DFT results

(321)-oriented Nb3Sb4Te3 surface (Im-3m) by r2SCAN → surface energy per unit area 0.9 J/m2
GaAuPt2 (P2/m) by r2SCAN → atomic volume 16 Å³/atom